Calculated properties

At the vdW-DF3-opt2 level, the Ir-Rh-Sn compound Ir3RhSn2 (Pmn21) (remark: doubtful: it includes the strain energy of another functional's geometry) shows a ΔH_mix relative to Rh2Sn (Pnma) and Ir2Sn (Pnma) of 3.076 meV/atom.